Computed values

| crystal | space group | method | remark | electron effective mass [m₀] | experiment |
|---|---|---|---|---|---|
| SrMg2H6 | P-31m | vdW-DF-C09 | - | 0.44 | - |
| ScAuF4 | P4/mmm | r²SCAN+D3(BJ)-ATM | - | 0.63 | - |
| monoclinic Sb2PS2 | C2/m, monoclinic | MS0 | - | 0.20 | - |
| monoclinic SrCa2Zr3N6 | C2/m, monoclinic | vdW-DF2 | doubtful | 0.31 | - |
| InFeCl6 | P-1 | GGA-PBEsol | doubtful | 2.06 | - |
| SrSnTe2 | R-3m | HLE17 | - | 0.27 | - |
| B1 strontium oxide | - | LDA (VWN) | - | 0.50 | electron mass = 0.77 m_e (polaron, Hall mobility) |
| orthorhombic ordered GaP0.6As0.4 | Imm2, orthorhombic | GGA-PBEsol | - | 0.08 | - |
| trigonal ordered Ca2BO3Br0.5Cl0.5 | P3m1, trigonal | HSE | - | 0.51 | - |
| monoclinic Na2YScS4 | P2/m, monoclinic | HSE | doubtful | 0.61 | - |
| Sr3Lu4O9 | R3 | TASK | - | 0.46 | - |
| rhombohedral ordered Ga0.75Al0.25P0.5Sb0.5 | R3m, rhombohedral | HSE | doubtful: the gap is so narrow that the bands may be inverted | 0.09 | - |
| monoclinic AgZnGaS3 | Cm, monoclinic | vdW-DF3-opt1 | - | 0.13 | - |
| rhombohedral Sc2Se3 (scandium(III) selenide) | R-3m, rhombohedral | optPBE-vdW | - | 0.67 | - |
| monoclinic Fr2Li3I2Br3 | C2/m, monoclinic | r²SCAN+D3(BJ)-ATM | - | 0.33 | - |
| tetragonal Li2ZnSiTe4 | I-42m, tetragonal | optB88-vdW | doubtful | 0.22 | - |
| rhombohedral Cd3Pb2STe4 | R3m, rhombohedral | HSE | - | 0.45 | - |
| rhombohedral Li3AuSe2 | R-3c, rhombohedral | GGA-PBEsol | - | 0.30 | - |
| ZnInAlSe4 | I-4 | GGA-PBEsol | - | 0.15 | - |
| monoclinic Sr2P2O7 (strontium pyrophosphate) | C2/m, monoclinic | LDA | - | 0.50 | - |
| tetragonal Na2CuPS4 | I-4, tetragonal | TASK | - | 2.25 | - |
| tetragonal Tl2ZnGeS4 | I-42m, tetragonal | r²SCAN | - | 0.33 | - |
| monoclinic Mg4ZnCdO6 | C2/m, monoclinic | LDA | - | 0.29 | - |
| Ag3InGa2S6 | C2/m | rVV10 | - | 0.16 | - |